First-principles data

Compound, Symmetry, System, Method, Remark, Result
SbGaO₂S, P4mm, -, DFT (r2SCAN), -, formation energy from the elements -1.29 eV/atom
sodium disulfide, C2/m, -, rMGGAC, -, calculated energy band gap 2.13 eV
BaMg₃SnN₄, Cm, -, DFT (PBEsol), -, B_0 103 GPa
Pt₃Ni₂Au, P4/mmm, at 5 GPa, DFT-LDA, -, calculated energy band gap 0.00 eV
PbSi₃, P4̄m2, on the lattice of SnSi3, MS-PBEl, -, DOS near E_F (about ±0.2 eV) 0.037 states/eV per atom
Sn₂PbSiO₈, C2/m, -, DD-r²SCANH, -, calculated min. direct gap 2.823 eV
CoAs₂O₆, P3̄1m, -, EV93, not the ground state, net spin moment 0.33 μ_B/atom
Si2Al3, R-3m, -, DFT-LDA, -, DOS near E_F (about ±0.2 eV) 0.388 states/eV per atom
Zr₃S₂Se₄, R3, at 1 GPa, r²SCAN+D3(BJ), -, lowest zone-center optical phonon frequency (negative if imaginary) 67.75 cm⁻¹
CaSn₂N₂, R3̄m, -, r²SCANh, -, calculated min. direct gap 2.040 eV
GaScInN₃, Imm2, -, DFT (r2SCAN), -, mean atomic volume 11.3 Å³/atom
Sc₄BiSb₃Se₄, I4mm, -, PET-OMat-S (machine-learned potential), -, shear sound speed (polycrystalline) 2.358 km s⁻¹; Debye temperature derived from elastic moduli 267.2 K
P₄O₂S₂TeSe, Cm, -, DD-r²SCANH, -, calculated min. direct gap 1.679 eV
MgCdZn₃Se₅, R3m, on the lattice of MgCdZn3S5, DFT (PBEsol), without LO-TO splitting, highest Γ-point phonon frequency 390 cm⁻¹
LaGaTe₂, Pmc2₁, -, DFT (PBEsol), -, B_0 55 GPa
Cs₃F₂Cl, P3̄m1, -, DFT (PBEsol), -, calculated energy band gap 4.97 eV